Calculated properties

r2SCAN+rVV10 predicts that MeOH adsorbed on bare cubic TaN(100), distorted (molecularly adsorbed at 0.65 per nm²) (remark: the thin slab distorts; the surface is metastable, as it has a lower form) has a deformation energy of the surface of 0.08 eV, a deformation energy of the adsorbate of 0.03 eV, an interaction energy of the deformed adsorbate and surface of -1.35 eV, a nonlocal dispersion term of the adsorption energy of -0.24 eV, a zero-point energy change on adsorption of 0.06 eV and a highest harmonic wavenumber of the adsorbate of 3487 cm-1.
r2SCAN+rVV10 gives HfCl4/a-Si3N4 (4.3 F nm⁻², 4.3 NH nm⁻²) (molecularly adsorbed at 0.86 per nm²) (remark: one small patch, and a learned potential made the glass; the surface is metastable, as it has a lower form) a deformation energy of the surface of 0.33 eV, a deformation energy of the adsorbate of 0.40 eV, an interaction energy of the deformed adsorbate and surface of -1.71 eV, a nonlocal dispersion term of the adsorption energy of -0.41 eV, a zero-point energy change on adsorption of 0.02 eV and a highest harmonic wavenumber of the adsorbate of 375 cm-1.
r2SCAN+rVV10 predicts that In(acac)3/hydroxylated α-Al2O3(0001), bridging OH density 15.3 nm⁻² (molecularly adsorbed at 0.73 per nm²) has a deformation energy of the surface of 0.50 eV, a deformation energy of the adsorbate of 1.72 eV, an interaction energy of the deformed adsorbate and surface of -4.06 eV and a nonlocal dispersion term of the adsorption energy of -1.22 eV.
r2SCAN+rVV10 gives AlMe3 adsorbed on bare GaN(10-10) (coverage 1.01 per nm², intact) (remark: partly dissociated, with a bond stretched by over 18%; at best metastable, as a reacted form is lower in r2SCAN+rVV10) a deformation energy of the surface of 0.90 eV, a deformation energy of the adsorbate of 3.68 eV, an interaction energy of the deformed adsorbate and surface of -7.01 eV and a nonlocal dispersion term of the adsorption energy of -0.41 eV.
r2SCAN+rVV10 gives atomic N adsorbed on fluorinated rutile SnO2(110), with 4.7 terminal F and 4.7 bridging F per nm² (adsorbate loading of 0.78 per nm²) (remark: at best metastable, as a reacted form is lower in r2SCAN+rVV10) a deformation energy of the surface of 0.00 eV, an interaction energy of the deformed adsorbate and surface of -0.11 eV, a nonlocal dispersion term of the adsorption energy of -0.07 eV and a zero-point energy change on adsorption of 0.01 eV.
r2SCAN+rVV10 predicts that NH3 adsorbed on bare Ni(111) (coverage 1.20 per nm², intact) has a deformation energy of the surface of 0.10 eV, a deformation energy of the adsorbate of 0.01 eV, an interaction energy of the deformed adsorbate and surface of -1.17 eV, a nonlocal dispersion term of the adsorption energy of -0.17 eV, a zero-point energy change on adsorption of 0.10 eV and a highest harmonic wavenumber of the adsorbate of 3534 cm-1.
r2SCAN+rVV10 predicts that Br adatom on clean NiAl(110) (adsorbate loading of 1.08 per nm²) has a deformation energy of the surface of 0.13 eV, an interaction energy of the deformed adsorbate and surface of -3.22 eV, a nonlocal dispersion term of the adsorption energy of -0.19 eV, a zero-point energy change on adsorption of 0.02 eV and a highest harmonic wavenumber of the adsorbate of 112 cm-1.
r2SCAN+rVV10 gives AlMe3 adsorbed on bare α-MoO3(010) (molecularly adsorbed at 0.77 per nm²) (remark: the gap nearly closes, so it's sensitive to the cell and method; at best metastable, as a reacted form is lower in r2SCAN+rVV10) a deformation energy of the surface of 0.11 eV, a deformation energy of the adsorbate of 0.22 eV, an interaction energy of the deformed adsorbate and surface of -1.19 eV and a nonlocal dispersion term of the adsorption energy of -0.30 eV.
r2SCAN+rVV10 gives phenol adsorbed on Si(100)-(2×1), with one OH and one H on each dimer, and every OH on the same side of the row (molecularly adsorbed at 0.85 per nm²) a deformation energy of the surface of 0.07 eV, a deformation energy of the adsorbate of 0.02 eV, an interaction energy of the deformed adsorbate and surface of -0.91 eV and a nonlocal dispersion term of the adsorption energy of -0.27 eV.
r2SCAN+rVV10 predicts that BCl3 adsorbed on a free monolayer of WS2 (coverage 0.72 per nm², intact) has a deformation energy of the surface of 0.00 eV, a deformation energy of the adsorbate of 0.00 eV, an interaction energy of the deformed adsorbate and surface of -0.36 eV, a nonlocal dispersion term of the adsorption energy of -0.27 eV, a zero-point energy change on adsorption of 0.01 eV and a highest harmonic wavenumber of the adsorbate of 943 cm-1.
r2SCAN+rVV10 gives Cl2 on the clean, siloxane-closed (0001) surface of α-quartz SiO2 (molecularly adsorbed at 0.70 per nm²) a deformation energy of the surface of 0.00 eV, a deformation energy of the adsorbate of 0.00 eV, an interaction energy of the deformed adsorbate and surface of -0.20 eV, a nonlocal dispersion term of the adsorption energy of -0.14 eV, a zero-point energy change on adsorption of 0.01 eV and a highest harmonic wavenumber of the adsorbate of 555 cm-1.
r2SCAN+rVV10 predicts that CO on hydroxylated m-HfO2(-111) (2.3 terminal OH, 2.3 bridging OH, 2.3 H2O per nm²) (molecularly adsorbed at 0.76 per nm²) has a deformation energy of the surface of 0.07 eV, a deformation energy of the adsorbate of 0.00 eV, an interaction energy of the deformed adsorbate and surface of -0.58 eV, a nonlocal dispersion term of the adsorption energy of -0.15 eV, a zero-point energy change on adsorption of 0.05 eV and a highest harmonic wavenumber of the adsorbate of 2210 cm-1.
r2SCAN+rVV10 predicts that clean p(2×2) Ge(100) with tilted (buckled) surface dimers and adsorbed RuO4 (molecularly adsorbed at 0.78 per nm²) has a deformation energy of the surface of 1.33 eV, a deformation energy of the adsorbate of 2.86 eV, an interaction energy of the deformed adsorbate and surface of -7.78 eV, a nonlocal dispersion term of the adsorption energy of -0.29 eV, a zero-point energy change on adsorption of -0.01 eV and a highest harmonic wavenumber of the adsorbate of 981 cm-1.
r2SCAN+rVV10 gives iPrOH adsorbed on TiN(111), with a full layer of O in the places of the next N (molecularly adsorbed at 1.08 per nm²) (remark: an idealized termination; a bond of the surface opens) a deformation energy of the surface of 1.41 eV, a deformation energy of the adsorbate of 0.08 eV, an interaction energy of the deformed adsorbate and surface of -2.14 eV and a nonlocal dispersion term of the adsorption energy of -0.22 eV.
r2SCAN+rVV10 predicts that CH3 on the bare tungsten (110) surface (molecularly adsorbed at 0.88 per nm²) has a deformation energy of the surface of 0.06 eV, a deformation energy of the adsorbate of 0.62 eV, an interaction energy of the deformed adsorbate and surface of -3.43 eV, a nonlocal dispersion term of the adsorption energy of -0.21 eV, a zero-point energy change on adsorption of 0.10 eV and a highest harmonic wavenumber of the adsorbate of 2843 cm-1.
r2SCAN+rVV10 gives SiMe2Cl2 adsorbed on bare anatase TiO2(101) (molecularly adsorbed at 0.86 per nm²) (remark: at best metastable, as a reacted form is lower in r2SCAN+rVV10) a deformation energy of the surface of 0.06 eV, a deformation energy of the adsorbate of 0.03 eV, an interaction energy of the deformed adsorbate and surface of -0.94 eV and a nonlocal dispersion term of the adsorption energy of -0.40 eV.
r2SCAN+rVV10 gives octafluorocyclobutane adsorbed on bare Rh(111) (coverage 1.01 per nm², intact) a deformation energy of the surface of 0.00 eV, a deformation energy of the adsorbate of 0.01 eV, an interaction energy of the deformed adsorbate and surface of -0.48 eV and a nonlocal dispersion term of the adsorption energy of -0.38 eV.
r2SCAN+rVV10 predicts that CF4 on the bare iridium (111) surface (molecularly adsorbed at 0.98 per nm²) has a deformation energy of the surface of 0.00 eV, a deformation energy of the adsorbate of 0.00 eV, an interaction energy of the deformed adsorbate and surface of -0.26 eV, a nonlocal dispersion term of the adsorption energy of -0.21 eV, a zero-point energy change on adsorption of 0.01 eV and a highest harmonic wavenumber of the adsorbate of 1242 cm-1.
r2SCAN+rVV10 predicts that H2Se adsorbate on a substrate-free MoS2 monolayer (molecularly adsorbed at 0.72 per nm²) has a deformation energy of the surface of 0.00 eV, a deformation energy of the adsorbate of 0.00 eV, an interaction energy of the deformed adsorbate and surface of -0.19 eV, a nonlocal dispersion term of the adsorption energy of -0.13 eV, a zero-point energy change on adsorption of 0.02 eV and a highest harmonic wavenumber of the adsorbate of 2418 cm-1.
r2SCAN+rVV10 gives Hf(NEtMe)4 adsorbed on Si0.5Ge0.5(100)-(2×1), with one Cl on each dimer atom (molecularly adsorbed at 0.41 per nm²) (remark: the gap nearly closes, so it's sensitive to the cell and method; one random arrangement of the alloy) a deformation energy of the surface of 0.00 eV, a deformation energy of the adsorbate of 0.07 eV, an interaction energy of the deformed adsorbate and surface of -0.74 eV and a nonlocal dispersion term of the adsorption energy of -0.52 eV.
r2SCAN+rVV10 predicts that ZrCl4 on the bare aluminum (111) surface (molecularly adsorbed at 0.91 per nm²) has a deformation energy of the surface of 0.26 eV, a deformation energy of the adsorbate of 2.47 eV, an interaction energy of the deformed adsorbate and surface of -3.80 eV, a nonlocal dispersion term of the adsorption energy of -0.46 eV, a zero-point energy change on adsorption of 0.01 eV and a highest harmonic wavenumber of the adsorbate of 356 cm-1.
r2SCAN+rVV10 gives HF precursor or reactant on a fluorinated monoclinic ZrO2(-111) surface with 18.0 fluorine atoms per nm² (molecularly adsorbed at 0.75 per nm²) (remark: the surface is metastable, as it has a lower form) a deformation energy of the surface of 0.45 eV, a deformation energy of the adsorbate of 0.13 eV, an interaction energy of the deformed adsorbate and surface of -1.36 eV, a nonlocal dispersion term of the adsorption energy of -0.14 eV, a zero-point energy change on adsorption of 0.08 eV and a highest harmonic wavenumber of the adsorbate of 2690 cm-1.
r2SCAN+rVV10 gives HfF4 on the bare molybdenum (110) surface (molecularly adsorbed at 0.89 per nm²) a deformation energy of the surface of 0.28 eV, a deformation energy of the adsorbate of 2.75 eV, an interaction energy of the deformed adsorbate and surface of -5.04 eV, a nonlocal dispersion term of the adsorption energy of -0.44 eV, a zero-point energy change on adsorption of 0.02 eV and a highest harmonic wavenumber of the adsorbate of 634 cm-1.
r2SCAN+rVV10 predicts that AlMe2Cl adsorbed on hydroxylated wurtzite ZnO(0001), with 5.6 bridging OH per nm² (molecularly adsorbed at 0.92 per nm²) (remark: the slab has an unscreened polarization field; at best metastable, as a reacted form is lower in r2SCAN+rVV10; a bond of the surface opens) has a deformation energy of the surface of 1.08 eV, a deformation energy of the adsorbate of 0.97 eV, an interaction energy of the deformed adsorbate and surface of -5.24 eV and a nonlocal dispersion term of the adsorption energy of -0.37 eV.
r2SCAN+rVV10 predicts that Mo(C6H6)2 on the bare copper (111) surface (molecularly adsorbed at 1.14 per nm²) has a deformation energy of the surface of 0.01 eV, a deformation energy of the adsorbate of 0.00 eV, an interaction energy of the deformed adsorbate and surface of -1.04 eV and a nonlocal dispersion term of the adsorption energy of -0.62 eV.
r2SCAN+rVV10 gives H2S on the bare ruthenium (0001) surface (molecularly adsorbed at 0.99 per nm²) (remark: at best metastable, as a reacted form is lower in r2SCAN+rVV10) a deformation energy of the surface of 0.11 eV, a deformation energy of the adsorbate of 0.02 eV, an interaction energy of the deformed adsorbate and surface of -1.46 eV, a nonlocal dispersion term of the adsorption energy of -0.27 eV, a zero-point energy change on adsorption of 0.09 eV and a highest harmonic wavenumber of the adsorbate of 2455 cm-1.